GGA-PBEsol gives CaCrO6SnSr (F-43m) a calculated E_g of 0.0 eV.

rev-vdW-DF2 predicts that O6Se2Zr (P-3m1) ((0001) plane strained biaxially by +1.5%) has a calculated E_g of 3.9 eV.

HSE predicts that LiLu2NbO6 (P21/c) has a calculated E_g of 5.2 eV.

HSE06+D3(BJ) gives NbV2Se4Te2 (P3m1) (on the lattice of NbMo2Se4Te2) a calculated E_g of 0.0 eV.

HSE predicts that CeNiSi (I41md) has a calculated E_g of 0.0 eV.

DFT-LDA predicts that CCr4SZn2 (P-3m1) (remark: not the ground state) has a calculated E_g of 0.0 eV.

GGA-PBEsol predicts that Zr2Ir2Zn (P4/mbm) has a calculated E_g of 0.0 eV.

PBEsol+D3 gives laitakarite (Bi4Se3) (R-3m) ((10-10) plane strained biaxially by +1%) a calculated E_g of 0.0 eV.

GW (G₀W₀@HSE06) gives F6GeK2Mn (R-3) ((0001) plane strained biaxially by +1%) a calculated E_g of 5.8 eV.

HSE gives AuBa2ScSe6 (Fm-3m) a calculated E_g of 0.0 eV.

PBEsol+U gives Se5Ti (Cmcm) a calculated E_g of 0.0 eV.

r²SCAN+rVV10 gives ordered Mg0.25Cd0.5Hg0.25S0.25Te0.75 (Pm) a calculated E_g of 0.3 eV.

HSE06+D3 predicts that C8H4N2 (P21/c) (P = 1 GPa) has a calculated E_g of 4.1 eV.

DFT-LDA gives AsGaIn5N5 (Cm) (+2% (001) biaxial strain, out-of-plane dimension fixed) a calculated E_g of 0.0 eV.

r²SCAN+rVV10 predicts that FeRu5Sn6 (C2/m) has a calculated E_g of 0.0 eV.

HSE gives Bi2SbZr3 (Cmcm) (uniaxial strain ∥ [010]: -3%) a calculated E_g of 0.0 eV.

HSE predicts that AgHgKS2 (C2/m) (+3% (010) biaxial strain, out-of-plane dimension fixed) has a calculated E_g of 1.2 eV.

rMS-RPBEl gives Li2US3 (C2/m) a calculated E_g of 0.0 eV.

MS-PBEl predicts that As2Ga7P5 (I-4m2) (with the lattice vectors of In7P5As2) has a calculated E_g of 0.0 eV.

GGA-PBEsol gives Ba3CaO9Sn2 (P-3m1) a calculated E_g of 0.0 eV.

TASK predicts that F2OSe (P21/m) has a calculated E_g of 5.4 eV.

evGW@r²SCAN gives NiAs-type MgS a calculated E_g of 5.7 eV.

HSE predicts that ordered Hf0.2Zr0.8N (I4/mmm) has a calculated E_g of 0.0 eV.

evGW@r²SCAN predicts that AsPSnZn (I212121) (uniaxial strain ∥ [100]: +1.2%) has a calculated E_g of 1.1 eV.

HSE12 gives Cs2I6Po (Fm-3m) ((110) plane strained biaxially by +4.5%) a calculated E_g of 2.6 eV.

PBEsol+DMFT predicts that Y2CoMnCSi2 (Cm) (-3% uniaxial strain along [001]) has a calculated E_g of 0.0 eV.

GAM gives C6Cl4O2 (P21/c) a calculated E_g of 1.5 eV.

GW (G₀W₀@r²SCAN) predicts that Cu2CdSnS2Se2 (Pc) has a calculated E_g of 0.4 eV.

HSE predicts that AlLaNi (C2/m) (+1.12% shear deformation between [010] and [100]) has a calculated E_g of 0.0 eV. In experiments on unstrained AlLaNi (phase not stated), the band gap is 0 eV (a metal, no gap).

LAK predicts that SZr (P4/nmm) ((110) plane strained biaxially by -3%) has a calculated E_g of 0.0 eV. Experiment gives unstrained SZr (NaCl type, Fm-3m) a band gap of 0 eV (a metal, no gap).

LAK predicts that Fe6AlSi (P4/mmm) has a calculated E_g of 0.0 eV.

r²SCAN+rVV10 predicts that AuCr3 (Pm-3n) has a calculated E_g of 0.0 eV.